{"formula": "ordered InCl0.5I0.5", "sg": "Amm2, #38", "case": "+1.2% biaxial strain in the (001) plane", "xc": "LDA (VWN)", "hole mass (harmonic mean over directions) [m_e]": 0.344}
{"formula": "Na3AuO", "sg": "Pm-3m, #221", "xc": "LDA (VWN)", "hole mass (harmonic mean over directions) [m_e]": 0.618}
{"formula": "rutile zinc fluoride", "case": "+3% uniaxial strain along [001]", "xc": "PBE+D3", "remark": "doubtful", "hole mass (harmonic mean over directions) [m_e]": 3.478}
{"formula": "ordered WS1.75Se0.25", "sg": "Pm, #6", "xc": "GFN1-xTB (tight binding)", "hole mass (harmonic mean over directions) [m_e]": 0.677}